First-principles data

[r2SCAN] complex of hydrogen with silicon-site nitrogen close to where Si2N2O meets (001)-oriented Si, at a depth of 3.9 Å in the Si from interface 1 (remark: one site in one model; an unsure charge correction; not checked against measurements): H binding energy for a Fermi level at the top of the Si valence band, measured from interstitial H lying 8.4 Å into the Si (positive means bound) = 3.24 eV, hydrogen binding energy relative to its interstitial position 8.4 Å into the silicon (Fermi energy at the centre of the Si band gap, positive if favourable) = 3.24 eV